Computed values

Within DFT-r2SCAN, LiNaTeO4 in I-4 (+0.8% uniaxial strain along [110]) is found to have a V/N of 16.1 Å³ per atom.